| Crystal | System | Theory | Remark | Effective coordination number averaged over Nb sites | Average length of the bonds formed by niobium [Å] | Mean Bader charge q_B of niobium [e] | Average number of cations coordinated to N | Average length of the bonds formed by nitrogen [Å] | Mean Bader charge q_B of nitrogen [e] |
|---|---|---|---|---|---|---|---|---|---|
| free-standing ZrO2 slab (parent phase: monoclinic P21/c, orientation: (-111), cation layers: 6) | unpassivated slab, 1 substitutional Nb at Zr and 1 substitutional N at O per 44 Å² in-plane cell, dopants in the second cation plane from the surface | r2SCAN+rVV10 | not checked against measurements | 6.7 | 2.069 | 2.80 | 4 | 2.140 | -1.59 |